First-principles data

potassium thallium tungsten fluoride KTlWF6 in P-31c, no. 163
functional: hybrid DFT (HSE06)
largest unsigned sphere-projected magnetic moment among tungsten sites: 0.95 Bohr magnetons

AcMnO6Te in Cc, no. 9
functional: hybrid DFT (HSE06)
largest unsigned sphere-projected magnetic moment among manganese sites: 3.35 Bohr magnetons

Cu2CoB2O6 in P21/c
functional: hybrid DFT (HSE06)
largest unsigned sphere-projected magnetic moment among cobalt sites: 2.63 Bohr magnetons
largest unsigned sphere-projected magnetic moment among copper sites: 0.75 Bohr magnetons
largest unsigned sphere-projected magnetic moment among oxygen sites: 0.24 Bohr magnetons

thallium calcium manganese bromide TlCaMnBr6 in P-3, no. 147
functional: hybrid DFT (HSE06)
largest unsigned sphere-projected magnetic moment among manganese sites: 4.47 Bohr magnetons

C6H12ClCuNO5 in Cc, no. 9
functional: hybrid DFT (HSE06)
largest unsigned sphere-projected magnetic moment among copper sites: 0.73 Bohr magnetons

Ge2MnO6Zn in C2/c, no. 15
functional: hybrid DFT (HSE06)
largest unsigned sphere-projected magnetic moment among manganese sites: 4.26 Bohr magnetons

F4O2Zn2 in Cm, no. 8
functional: hybrid DFT (HSE06)
largest unsigned sphere-projected magnetic moment among oxygen sites: 0.57 Bohr magnetons

elpasolite F6FeK2Na
functional: hybrid DFT (HSE06)
largest unsigned sphere-projected magnetic moment among iron sites: 4.12 Bohr magnetons

rubidium lead chromium fluoride RbPbCrF6 in P3, no. 143
functional: hybrid DFT (HSE06)
largest unsigned sphere-projected magnetic moment among chromium sites: 2.41 Bohr magnetons

strontium actinium iron oxide SrAc3Fe4O12 in Amm2, no. 38
functional: hybrid DFT (HSE06)
largest unsigned sphere-projected magnetic moment among iron sites: 3.85 Bohr magnetons
largest unsigned sphere-projected magnetic moment among oxygen sites: 0.12 Bohr magnetons

FeO5Te2 in Pna21, no. 33
functional: hybrid DFT (HSE06)
largest unsigned sphere-projected magnetic moment among iron sites: 3.48 Bohr magnetons

francium iron fluoride FrFeF6 in R-3m, no. 166
functional: hybrid DFT (HSE06)
largest unsigned sphere-projected magnetic moment among iron sites: 2.56 Bohr magnetons